First-principles data

1. LaCrO3 (space group Pnma): r2SCAN+U spontaneous weak-ferromagnetic magnetisation μ_0M 7.4 mT
2. FeO3 (space group No. 12): r2SCAN+U spontaneous weak-ferromagnetic magnetisation μ_0M 30.8 mT